When a Zn atom (neighbours O at 1.87, 1.91, 2.07, 2.15 and 2.46 Å; nearest metal Ga at 2.72 Å; 2.26 Å from the defect) at interstitial H (charge +1; as a hydroxyl; nearest metals Zn at 2.3 Å, Zn at 2.3 Å, Zn at 2.5 Å, Zn at 2.6 Å and Zn at 2.6 Å) in amorphous gallium zinc oxide with an atomic Ga:Zn ratio of 1:5 is calculated with r2SCAN ΔSCF (remark: not checked against measurements; a learned potential made the glass; without the cell's charged background, about 0.2 eV higher per unit of positive charge), the Zn 2p core-level binding energy shift relative to the Zn average in the defect-free film is 0.10 eV. We ran r2SCAN-D4//ωB97X-D3(BJ) on the gas-phase ion-pair formation e⁻ + Ru(vtms)(CO)3 → Ru(vtms)(CO)2⁻ + CO⁺ + e⁻ (vtms: vinyltrimethylsilane) (remark: not checked against measurements) and found that its thermochemical reaction threshold ΔE(0 K) is 13.82 eV. When the reaction Si-C + HBr → Si-Br + H-C of one molecule with one Si-C bond in amorphous Si40C44H60 (SiC:H, [H] = 42 at.%) (at one typical 1.88 Å bond of the attacked SiC4 unit, leaving-group C attached to 2 H and 2 Si, its other bonds at 107°, 108° and 111° to this one) is calculated with r2SCAN+rVV10 (remark: the glass is a bond-switching model), the calculated Eg (Γ point, unreacted cell without the molecule) is 2.92 eV, the calculated HOMO–LUMO gap of the reactant-complex cell at Γ is 2.91 eV and the calculated Γ-point band gap of the product supercell is 2.94 eV. When aqueous Zr-O scission with HF as the etching species (Zr(OH)3-OZr(OH)3 cluster for ZrO2) (with 2 extra explicit water molecules and 1 M etchant, route where the new group first attaches to the metal) is calculated with LC-ωPBE-D3(BJ)/SMD//B3LYP-D4 (remark: this method missed its lab check; includes the metal's uptake of water; the metal may hold too few waters; forms with a further bridge, which can be much lower, were left out), the ΔGPC relative to isolated reactants (T = 25 °C) is -53.5 kJ/mol.